{"compound": "CoIrAg", "space_group": "I4mm", "system": "on the lattice of CoNiAg", "method": "hybrid DFT (HSE06)", "computed E_gap [eV]": 0.00}